First-principles data

stibnite antimony(III) sulfide, interstitial Al atom (Al$_{i}$), with Δμ_Al = 0 eV relative to the elemental phase / r2SCAN+rVV10 with HSE06 band edges (remark: a lower state may be missing; not checked against measurements) / formation energy with Fermi level at valence band top (charge +3) -4.15 eV / formation energy with Fermi level at valence band top (charge +2) -2.89 eV / formation energy with Fermi level at valence band top (charge +1) -2.09 eV / formation energy with Fermi level in mid gap -1.41 eV
ScAl7N8 in Cm, Au on Sc's site, an ordered alloy, in the growth that favours it most, with chemical potentials relative to the elements of 0 eV for Au and -3.33 eV for Sc / r2SCAN with HSE06 band edges (remark: the host itself is unstable; the chemical potentials are unsure; the defect may not keep this charge in a larger cell; an unsure finite-size correction; not checked against measurements) / formation energy with Fermi level at valence band top (charge +3) 2.98 eV
Zn4SeS3 in P-43m, Re on Zn's site, an ordered alloy, with chemical potentials relative to the elements of 0 eV for Re and 0 eV for Zn / r2SCAN with HSE06 band edges (remark: not checked against measurements) / formation energy with Fermi level at valence band top (charge +2) 1.95 eV / formation energy with Fermi level at valence band top (charge +1) 2.70 eV / formation energy with Fermi level at valence band top (charge 0) 4.72 eV / formation energy with Fermi level at valence band top (charge -1) 7.55 eV / formation energy with Fermi level in mid gap 4.22 eV
alpha-quartz GeO2 in P3121, interstitial Ag, in the growth that favours it most, with chemical potentials relative to the elements of 0 eV for Ag / r2SCAN with HSE06 band edges (remark: a lower state may be missing; an unsure finite-size correction; not checked against measurements) / formation energy with Fermi level at valence band top (charge +3) -3.02 eV / formation energy with Fermi level at valence band top (charge +2) -3.10 eV
cubic SrTiO3 in Pm-3m, interstitial Ar, in the growth that favours it most, with chemical potentials relative to the elements of 0 eV for Ar / r2SCAN with HSE06 band edges (remark: a lower state may be missing; not checked against measurements) / formation energy with Fermi level at valence band top (charge +2) 3.40 eV / formation energy with Fermi level at valence band top (charge +1) 5.67 eV / formation energy with Fermi level in mid gap 6.74 eV
zeta-niobia, B replacing O (BO), 2-coordinate 8f site with Nb neighbors at d$_{mean}$ = 1.94 Å, in the growth limit that most favors the defect, μ_B = -1.87 eV and μ_O = -3.19 eV taking the pure elements as zero / r2SCAN with HSE06 band edges (remark: a lower state may be missing; an unsure finite-size correction; not checked against measurements) / formation energy with Fermi level at valence band top (charge +5) -13.94 eV / formation energy with Fermi level in mid gap -3.78 eV
ordered Mg$_{0.125}$Zn$_{0.875}$Se in F$\bar{4}$3m, interstitial Pt atom (Pt$_{i}$), ordered alloy, under the most favorable growth conditions for the defect, Δμ_Pt = -0.18 eV relative to the elemental phase / r2SCAN with HSE06 band edges (remark: a lower state may be missing; not checked against measurements) / formation energy with Fermi level at valence band top (charge +2) 1.52 eV / formation energy with Fermi level at valence band top (charge +1) 1.51 eV / formation energy with Fermi level at valence band top (charge 0) 2.23 eV / formation energy with Fermi level at valence band top (charge -1) 5.24 eV / formation energy with Fermi level in mid gap 2.23 eV
ordered Mg$_{0.25}$Zn$_{0.75}$Se in P$\bar{4}$3m, interstitial W atom (W$_{i}$), ordered alloy, under the most favorable growth conditions for the defect, Δμ_W = 0 eV relative to the elemental phase / r2SCAN with HSE06 band edges (remark: a lower state may be missing; an unsure finite-size correction; not checked against measurements) / formation energy with Fermi level at valence band top (charge +4) 2.03 eV / formation energy with Fermi level at valence band top (charge +3) 1.55 eV
monoclinic ZrO2 in P21/c, P on O's site, on the 4e site with 3 Zr + 1 O neighbours at a mean 2.21 Å, in the growth that favours it most, with chemical potentials relative to the elements of -0.14 eV for P and -4.13 eV for O / r2SCAN with HSE06 band edges (remark: an unsure finite-size correction; not checked against measurements) / formation energy with Fermi level at valence band top (charge +7) -14.56 eV
cubic Y2O3 in Ia-3, interstitial Ni, in the growth that favours it most, with chemical potentials relative to the elements of 0 eV for Ni / r2SCAN with HSE06 band edges (remark: a lower state may be missing; an unsure finite-size correction; not checked against measurements) / formation energy with Fermi level at valence band top (charge +4) -4.00 eV
ordered In$_{0.25}$Al$_{0.75}$P in P$\bar{4}$3m, Co replacing Al (CoAl), alloy with ordered site occupancies, growth conditions best suited to forming the defect, μ_Co − μ_Co(elemental) = -0.53 eV, μ_Al − μ_Al(elemental) = -0.98 eV / r2SCAN with HSE06 band edges (remark: the defect may not keep this charge in a larger cell; not checked against measurements) / formation energy with Fermi level at valence band top (charge +3) 2.54 eV
α-germanium monoselenide in Pnma, interstitial Mn atom (Mn$_{i}$), at the chemical-potential limit giving the lowest formation energy, Δμ(Mn) = -1.54 eV (elemental reference) / r2SCAN+rVV10 with HSE06 band edges (remark: a lower state may be missing; not checked against measurements) / formation energy with Fermi level at valence band top (charge +3) 1.15 eV / formation energy with Fermi level at valence band top (charge +2) 0.98 eV / formation energy with Fermi level at valence band top (charge +1) 1.71 eV / formation energy with Fermi level at valence band top (charge 0) 2.41 eV / formation energy with Fermi level at valence band top (charge -2) 5.23 eV / formation energy with Fermi level at valence band top (charge -3) 7.08 eV
MgAl2O4 spinel in Fd-3m, interstitial Mn, in the growth that favours it most, with chemical potentials relative to the elements of 0 eV for Mn / r2SCAN with HSE06 band edges (remark: a lower state may be missing; not checked against measurements) / formation energy with Fermi level at valence band top (charge +2) -3.66 eV / formation energy with Fermi level at valence band top (charge +1) 1.85 eV / formation energy with Fermi level at valence band top (charge 0) 8.18 eV / formation energy with Fermi level at valence band top (charge -2) 23.23 eV / formation energy with Fermi level in mid gap 3.52 eV
ordered AlSb$_{0.125}$As$_{0.875}$ in F$\bar{4}$3m, interstitial Mn atom (Mn$_{i}$), ordered alloy, under the most favorable growth conditions for the defect, Δμ_Mn = -0.43 eV relative to the elemental phase / r2SCAN with HSE06 band edges (remark: a lower state may be missing; not checked against measurements) / formation energy with Fermi level at valence band top (charge +2) 0.04 eV / formation energy with Fermi level at valence band top (charge +1) 1.16 eV / formation energy with Fermi level at valence band top (charge 0) 2.77 eV / formation energy with Fermi level at valence band top (charge -1) 4.80 eV / formation energy with Fermi level in mid gap 1.69 eV
Dy2O3 in Ia-3, interstitial Ta, in the growth that favours it most, with chemical potentials relative to the elements of 0 eV for Ta / r2SCAN with HSE06 band edges (remark: a lower state may be missing; the guest's 4f shell is frozen; not checked against measurements) / formation energy with Fermi level at valence band top (charge -3) 22.45 eV
ordered Ga$_{0.75}$Al$_{0.25}$P in P$\bar{4}$3m, Pd replacing Al (PdAl), ordered alloy, chemical potentials referenced to the elemental phases / HSE06 (remark: a hybrid suits this metal reservoir poorly; not checked against measurements) / formation energy with Fermi level at valence band top (charge -3) 7.24 eV
zircon (ZrSiO$_{4}$), B replacing Si (BSi), Δμ_B = 0 eV, Δμ_Si = 0 eV, relative to the elemental phases / r2SCAN with HSE06 band edges (remark: not checked against measurements) / formation energy with Fermi level at valence band top (charge +1) 3.66 eV / formation energy with Fermi level at valence band top (charge -1) 5.61 eV / formation energy with Fermi level in mid gap 2.38 eV
orthorhombic yttrium trifluoride in Pnma, interstitial P atom (P$_{i}$), at the chemical-potential limit giving the lowest formation energy, Δμ(P) = 0 eV (elemental reference) / r2SCAN with HSE06 band edges (remark: a lower state may be missing; not checked against measurements) / formation energy with Fermi level at valence band top (charge -4) 37.32 eV / formation energy with Fermi level in mid gap 6.27 eV
MgZnSe2 in P-4m2, interstitial Mn, an ordered alloy, in the growth that favours it most, with chemical potentials relative to the elements of -0.38 eV for Mn / r2SCAN+rVV10 with HSE06 band edges (remark: a lower state may be missing; not checked against measurements) / formation energy with Fermi level at valence band top (charge +2) -1.78 eV / formation energy with Fermi level at valence band top (charge +1) 0.15 eV / formation energy with Fermi level at valence band top (charge 0) 3.08 eV / formation energy with Fermi level at valence band top (charge -1) 6.11 eV / formation energy with Fermi level in mid gap 1.16 eV
c-silicon, substitutional Na (NaSi), dopant-favourable growth limit, (Δμ_Na, Δμ_Si) = (-0.14, 0) eV with respect to the elements / r2SCAN with HSE06 band edges (remark: not converged with the cell's size; not checked against measurements) / formation energy with Fermi level at valence band top (charge +3) 3.81 eV
α-tellurium dioxide, P replacing Te (PTe), using elemental reference phases for the atomic chemical potentials / HSE06 (remark: not checked against measurements) / formation energy with Fermi level at valence band top (charge -1) -0.19 eV
ordered Mg$_{0.5}$Zn$_{0.5}$O in Pmc2$_{1}$, Fe replacing Zn (FeZn), alloy with ordered site occupancies, growth conditions best suited to forming the defect, μ_Fe − μ_Fe(elemental) = 0 eV, μ_Zn − μ_Zn(elemental) = -0.4 eV / r2SCAN with HSE06 band edges (remark: the host itself is unstable; the chemical potentials are unsure; not checked against measurements) / formation energy with Fermi level at valence band top (charge +1) -2.66 eV / formation energy with Fermi level at valence band top (charge 0) 0.59 eV / formation energy with Fermi level in mid gap -0.72 eV
macedonite (lead titanium oxide), Pd replacing Ti (PdTi), dopant-favourable growth limit, (Δμ_Pd, Δμ_Ti) = (-0.15, -8.05) eV with respect to the elements / r2SCAN with HSE06 band edges (remark: not checked against measurements) / formation energy with Fermi level at valence band top (charge 0) 1.76 eV / formation energy with Fermi level at valence band top (charge -1) 2.83 eV / formation energy with Fermi level at valence band top (charge -2) 4.18 eV / formation energy with Fermi level at valence band top (charge -3) 6.32 eV / formation energy with Fermi level at valence band top (charge -4) 8.42 eV / formation energy with Fermi level in mid gap 1.12 eV
zinc-blende CdTe in F-43m, N on Te's site, in the growth that favours it most, with chemical potentials relative to the elements of -1.03 eV for N and -1.03 eV for Te / r2SCAN+rVV10 with HSE06 band edges (remark: not checked against measurements) / formation energy with Fermi level at valence band top (charge +1) 4.23 eV / formation energy with Fermi level at valence band top (charge -1) 3.75 eV / formation energy with Fermi level in mid gap 2.96 eV
greenockite (cadmium(II) sulfide), interstitial Pd atom (Pd$_{i}$), at the chemical-potential limit giving the lowest formation energy, Δμ(Pd) = -0.16 eV (elemental reference) / r2SCAN+rVV10 with HSE06 band edges (remark: a lower state may be missing; the defect may not keep this charge in a larger cell; an unsure finite-size correction; not checked against measurements) / formation energy with Fermi level at valence band top (charge +4) 1.26 eV / formation energy with Fermi level at valence band top (charge +3) 0.64 eV
rhombohedral bismuth(III) telluride, Sn replacing Te (SnTe), Wyckoff site 6c, coordinated by 3 Bi and 2 Te at an average distance of 3.36 Å, under the growth conditions most favorable for the defect, Δμ_Sn = -0.12 eV and Δμ_Te = -0.45 eV relative to the elements / r2SCAN+rVV10 with HSE06 band edges (remark: not checked against measurements) / formation energy with Fermi level at valence band top (charge 0) 1.18 eV / formation energy with Fermi level at valence band top (charge -1) 1.55 eV / formation energy with Fermi level in mid gap 1.13 eV
orthorhombic lead zirconium oxide, interstitial N atom (N$_{i}$), using elemental reference phases for the atomic chemical potentials / HSE06 (remark: a lower state may be missing; the guest may have taken a host atom's site; not checked against measurements) / formation energy with Fermi level at valence band top (charge -3) 10.25 eV
alpha-aluminium oxide, C replacing O (CO), using elemental reference phases for the atomic chemical potentials / HSE06 (remark: an unsure finite-size correction; not checked against measurements) / formation energy with Fermi level at valence band top (charge +6) -2.54 eV
ordered GeSe$_{0.75}$S$_{0.25}$ in P$\bar{1}$, O replacing Se (OSe), chemically ordered alloy, 2i position with 3 germanium neighbours averaging 2.56 Å away, growth most favourable to incorporation there, oxygen and selenium chemical potentials of -2.85 and -0.48 eV with respect to their elemental values / r2SCAN+rVV10 with HSE06 band edges (remark: not checked against measurements) / formation energy with Fermi level at valence band top (charge 0) 1.07 eV / formation energy with Fermi level in mid gap 1.07 eV
ordered AlSb$_{0.75}$As$_{0.25}$ in P$\bar{4}$3m, Rh replacing Al (RhAl), alloy with ordered site occupancies, growth conditions best suited to forming the defect, μ_Rh − μ_Rh(elemental) = -1.83 eV, μ_Al − μ_Al(elemental) = -0.48 eV / r2SCAN+rVV10 with HSE06 band edges (remark: not checked against measurements) / formation energy with Fermi level at valence band top (charge -1) 4.19 eV / formation energy with Fermi level at valence band top (charge -2) 5.65 eV / formation energy with Fermi level at valence band top (charge -3) 7.88 eV
ordered Ga$_{0.875}$Al$_{0.125}$As in F$\bar{4}$3m, Ag replacing Al (AgAl), alloy with ordered site occupancies, growth conditions best suited to forming the defect, μ_Ag − μ_Ag(elemental) = 0 eV, μ_Al − μ_Al(elemental) = -1.25 eV / r2SCAN with HSE06 band edges (remark: not checked against measurements) / formation energy with Fermi level at valence band top (charge -1) 2.04 eV / formation energy with Fermi level at valence band top (charge -2) 2.96 eV / formation energy with Fermi level in mid gap 1.30 eV
rhombohedral Sb2Te3 in R-3m, interstitial K, in the growth that favours it most, with chemical potentials relative to the elements of -2 eV for K / r2SCAN+rVV10 with HSE06 band edges + a hydrogenic model with r2SCAN's band mass (remark: an unsure finite-size correction; a lower state may be missing; not converged with the cell's size; not checked against measurements) / formation energy with Fermi level at valence band top (charge 0) 1.75 eV